Calculated properties

[r²SCAN] rhombohedral ordered Ta0.8Nb0.2C (R-3m, rhombohedral): ρ_calc = 13.07 g/cm3, energy relative to competing phases = 7 meV/atom, E_coh = 8.31 eV per atom, total DOS at the Fermi energy = 0.32 per eV per atom
[r²SCAN] monoclinic LiSi2As3 (Cc, monoclinic): ρ_calc = 3.73 g/cm3, energy relative to competing phases = 32 meV/atom, E_coh = 3.52 eV per atom
[r2SCAN+rVV10] orthorhombic ThAs2 (thorium diarsenide) (Pnma, orthorhombic): ρ_calc = 8.81 g/cm3, energy relative to competing phases = -19 meV/atom, E_coh = 5.42 eV per atom, total DOS at the Fermi energy = 0.06 per eV per atom
[r2SCAN+rVV10] YGaSe2 (R-3m): ρ_calc = 5.05 g/cm3, energy relative to competing phases = 130 meV/atom, E_coh = 4.60 eV per atom
[r2SCAN+rVV10] monoclinic TlInO2Cl2 (P21/m, monoclinic): ρ_calc = 5.80 g/cm3
[r²SCAN] monoclinic W3ReSiP5 (Cm, monoclinic): ρ_calc = 10.08 g/cm3, E_coh = 5.64 eV per atom, total DOS at the Fermi energy = 0.363 per eV per atom
[vdW-DF-cx] InGaO3 II: ρ_calc = 6.64 g/cm3, energy relative to competing phases = -4 meV/atom
[r2SCAN+rVV10] Li8HgCd3Cl16 (Pm): ρ_calc = 3.30 g/cm3, E_coh = 3.11 eV per atom
[r²SCAN] orthorhombic Nb3NiSi3 (Immm, orthorhombic): ρ_calc = 6.74 g/cm3, E_coh = 6.12 eV per atom, total DOS at the Fermi energy = 0.285 per eV per atom
[r²SCAN] EuCuSeF (P4/nmm): ρ_calc = 7.35 g/cm3, energy relative to competing phases = 38 meV/atom, E_coh = 4.57 eV per atom
[GGA-PBE] rhombohedral Cs2Ba5Au11Sn2 (R-3m, rhombohedral): ρ_calc = 8.46 g/cm3, energy relative to competing phases = 34 meV/atom, E_coh = 3.16 eV per atom, total DOS at the Fermi energy = 0.40 per eV per atom
[r2SCAN+rVV10] orthorhombic CoBrCl (Pmm2, orthorhombic): ρ_calc = 3.80 g/cm3, E_coh = 3.40 eV per atom
[r²SCAN] NiCuAl2 (Fm-3m): ρ_calc = 5.97 g/cm3, energy relative to competing phases = 24 meV/atom, E_coh = 4.40 eV per atom, total DOS at the Fermi energy = 0.22 per eV per atom
[r2SCAN+rVV10] Ba3Ir4Sb4 (I-43m): ρ_calc = 9.95 g/cm3, energy relative to competing phases = 183 meV/atom, E_coh = 4.94 eV per atom, total DOS at the Fermi energy = 0.48 per eV per atom
[GGA-PBE] orthorhombic TaB (tantalum monoboride) (Cmcm, orthorhombic): ρ_calc = 14.02 g/cm3, energy relative to competing phases = -64 meV/atom, E_coh = 8.01 eV per atom, total DOS at the Fermi energy = 0.22 per eV per atom [experiment: density 14.29 g/cm³ (orthorhombic, theoretical density)]
[r²SCAN] G-phase MnAl12: ρ_calc = 3.03 g/cm3, energy relative to competing phases = 3 meV/atom, E_coh = 3.63 eV per atom, total DOS at the Fermi energy = 0.29 per eV per atom